Calculated properties

Formula; Case; Functional; Remark; Result
acid-promoted hydrolysis of the Si–C linkage in Si(OH)3–CH2SiH3 (model compound for SiC or SiCO) with aqueous H3O⁺; 3 extra explicit H2O, [etchant] = 1 M, dissociative mechanism; PBE0-D3(BJ)/SMD//B3LYP-D4; "this method missed its lab check; the change with temperature is unreliable; probably too high, as the hydronium must stay beside the bond"; "log10 of the Eyring rate per bond in s⁻¹ (80 °C, 1 mol/L of etchant) -11.5; log10 of the Eyring rate per bond in s⁻¹ (160 °C, 1 mol/L of etchant) -8.9"
R-stacked bilayer WS2 halfway between the AbA BcB and AbA CaC stackings; under -2% biaxial strain, stacking listed bottom to top, anions in uppercase; DFT-LDA; not checked against measurements; "energy relative to AbA BcB stacking 16.07 meV per unit cell; interlayer spacing between the facing atomic planes 3.115 Å"
5-atom copper cluster on the (111) surface of aluminum; most stable structure that is 3D or stands on the surface; r2SCAN+rVV10; -; "shortest Cu-Cu distance within the cluster 2.38 Å; shortest distance to a surface Al atom 2.38 Å; net Hirshfeld spin moment on the cluster 0.0 μB; adhesion energy against the free cluster frozen in this shape (positive if bound) 8.61 eV"
C11b WSi2(110)/O/C11b WSi2(110) junction with 7.1 O atoms/nm²; layers listed bottom to top, close-packed directions aligned; r²SCAN; "an idealized interface; a lower structure may exist"; "mean Bader charge of the interlayer's O atoms -1.64 e; shortest O-Si distance 1.63 Å; shortest O-W distance 2.01 Å"